First-principles data

compound; symmetry; system; theory; remark; result
rhombohedral In3Ga2N4As; R3m; -; PBEsol+D3(BJ); -; average DOS within approximately ±0.2 eV of the Fermi level 0.047 states/eV per atom
Hf2ZnAl3; R-3m; -; HSE; -; calculated bandgap energy 0.00 eV
tetragonal CsRbLi2Te2; P4mm; -; vdW-DF-cx; -; mean atomic volume 33.5 Å^3/atom
monoclinic ZrSn2S4Se2; Cm; (010)-plane biaxial strain: +1.5%, cell clamped out of plane; PET-OMat-S+D3(BJ) (machine-learned potential); -; lowest optical phonon frequency at Γ (imaginary shown as negative) 40.30 cm⁻¹
Mg2YFe2; I4/mmm; -; r²SCAN+rVV10; -; magnetization M 0.82 μB per atom
orthorhombic Ta2V3; Fmmm; external pressure of 4 GPa; SevenNet-0 (machine-learned potential); -; lowest optical phonon frequency at Γ (imaginary shown as negative) 47.58 cm⁻¹
tetragonal Hg2GeSiAs4; I-42m; -; r²SCAN; without LO-TO splitting; highest optical phonon frequency at Γ 369 cm⁻¹
hexagonal ScNiMg; P-62m; -; HSE; -; calculated bandgap energy 0.00 eV
ZrNb2Al2; P4/mbm; -; MACE-MPA-0 (machine-learned potential); -; mean atomic volume 17.9 Å^3/atom
tetragonal MgB2GeN4; I-42m; -; GGA-PBEsol; -; low-frequency dielectric constant 11.2
spinel Ni2GeO4; -; external pressure of 8 GPa; r²SCAN; -; lowest optical phonon frequency at Γ (imaginary shown as negative) 173.1 cm⁻¹
tetragonal Ta2Ru; I4/mmm; -; DFT-LDA; -; calculated bandgap energy 0.00 eV